Simulation summary

monoclinic VTaO5 in P21/m, no. 11, nanosheet, 1L by DFT (PBE) => electron affinity χ 6.81 eV